Computed values

crystal; symmetry; method; result
C11H13N5; P-1; r²SCAN+rVV10; E_f 0.1 eV per atom
MgHf3Pd4; P4/mmm; r²SCAN; "magnitude of the Pd quadrupole coupling constant 3.02 MHz; highest ν_NQR(Pd) 0.842 MHz"